DFT results

When BaB₆O₁₀ (space group P2₁) is calculated with MPB, on r2SCAN with the gap of HSE06, the lower wavelength bound of a waveguide's anomalous-dispersion regime is 467 nm.